At the DD-r2SCAN level, a substitutional Cl impurity at the C site complexed with a substitutional N impurity at the C site (ClC–NC) in 4H-SiC (lowest-energy structure taken separately for each charge) (remark: not checked against measurements) shows a lowest eigenvalue of the elastic dipole tensor in charge state 0 (positive for lattice expansion) of 9.5 eV, an intermediate principal elastic dipole component, charge 0 (sign convention: positive = expansive) of 16.1 eV and a largest eigenvalue of the defect force-dipole tensor at charge 0 (positive when the defect expands the lattice) of 33.5 eV.

At the DD-r2SCAN level, F on O's site next to Zr on Al's site in α-Al2O3 in R-3c (in its lowest form at each charge) (remark: the supercell may bias an open shell's anisotropy; not checked against measurements) shows a minimum eigenvalue of the elastic dipole tensor P(q = +1), electron chemical potential at the VBM (positive for a defect that expands the host) of 18.0 eV, a median eigenvalue of P$_{ij}$ for q = +1 and E$_{F}$ = E$_{v}$ (positive = lattice expansion) of 20.0 eV and a largest principal value of the elastic dipole tensor in charge state +1 with the Fermi level at the VBM (positive for lattice expansion) of 29.8 eV.

According to HSE06, a substitutional N impurity at the O site complexed with a substitutional Nb impurity at the Hf site (NO–NbHf) in monoclinic HfO$_{2}$ in #14 (lowest-energy structure taken separately for each charge) (remark: the supercell may bias an open shell's anisotropy; not checked against measurements) has a minimum eigenvalue of the elastic dipole tensor P(q = -1), electron chemical potential at the VBM (positive for a defect that expands the host) of -2.6 eV, a median eigenvalue of P$_{ij}$ for q = -1 and E$_{F}$ = E$_{v}$ (positive = lattice expansion) of -1.5 eV and a largest principal value of the elastic dipole tensor in charge state -1 with the Fermi level at the VBM (positive for lattice expansion) of 3.8 eV.

According to r2SCAN, a substitutional Li impurity at the Al site complexed with a substitutional Li impurity at the Al site (LiAl–LiAl) in w-AlN (lowest-energy structure taken separately for each charge) (remark: the pair may not be bound; not checked against measurements) has a minimum eigenvalue of the elastic dipole tensor P(q = -2), electron chemical potential at the VBM (positive for a defect that expands the host) of -5.8 eV, a median eigenvalue of P$_{ij}$ for q = -2 and E$_{F}$ = E$_{v}$ (positive = lattice expansion) of 16.8 eV and a largest principal value of the elastic dipole tensor in charge state -2 with the Fermi level at the VBM (positive for lattice expansion) of 20.2 eV.